YMnFeGe2 [I-4m2] (+1.5% (001) biaxial strain) was studied in HSE06, where its computed E_gap equals 0.0 eV.

Within r2SCAN, Sr2ZrPbO6 [P21/c] is found to have a mean distance d_avg of the 6 nearest atoms from the Pb site of 2.175 Å.

H4SnNCl3 [R3] was studied in MACE-MPA-0 (machine-learned potential), where its cell volume per atom equals 20 Å3/atom.

UPtGa5 [P4/mmm] was studied in optB88-vdW (remark: not the ground state), where its electronic density of states near the Fermi level (within about 0.2 eV) equals 0.886 states/eV per atom and its near-EF spin polarization equals 58.52 %.

Hf3Mn3Ru4Ir2 [P4/mmm] was studied in r2SCAN, where its magnetic moment per atom equals 1.0 Bohr magnetons per atom.

AlBN2 [P-4m2] (ε_biax = +3% in the (110) plane, all other strains zero) was studied in GLLB-SC, where its me* equals 0.45 mₑ.

Within PET-OMat-S (machine-learned potential), RuPt2Ni2Si5 [P4mm] is found to have an E_form of -0.3 eV per atom.

TiCuGa2 [Cmcm] was studied in PBEsol, where its electronic density of states near the Fermi level (within about 0.2 eV) equals 0.661 states/eV per atom, its polycrystalline shear modulus in the Voigt-Reuss-Hill approximation equals 51.79 GPa, its VRH Young's modulus equals 136.9 GPa, its VRH Poisson's ratio equals 0.322, its polycrystalline longitudinal sound velocity equals 5.230 km/s and its transverse wave speed cT in a polycrystalline solid equals 2.682 km/s.